ordered W0.75Mo0.25 (No. 223); r2SCAN meta-GGA; bulk modulus B0: 304 GPa
Mn5Li3Te8 (No. 115); r2SCAN meta-GGA; bulk modulus B0: 29 GPa
Au3Nd3As4 (No. 220); r2SCAN meta-GGA; bulk modulus B0: 90 GPa
InFeSc6Te (No. 174); DFT (PBEsol); bulk modulus B0: 76 GPa
VGaO4 (No. 12); r2SCAN+U; bulk modulus B0: 162 GPa
AlB2-type Al2Th; DFT (PBEsol); bulk modulus B0: 92 GPa
W3VMg3Cs3O16 (No. 161); r2SCAN+U; bulk modulus B0: 21 GPa
InHg (No. 166); r2SCAN+rVV10; bulk modulus B0: 42 GPa
In2PdRh (No. 123); r2SCAN+rVV10; bulk modulus B0: 159 GPa
SnNa2BrCl3 (No. 44); r2SCAN meta-GGA; bulk modulus B0: 18 GPa
NiCa2O4 (No. 55); r2SCAN meta-GGA; bulk modulus B0: 125 GPa
HgCdSbP3 (P41); r2SCAN meta-GGA; bulk modulus B0: 50 GPa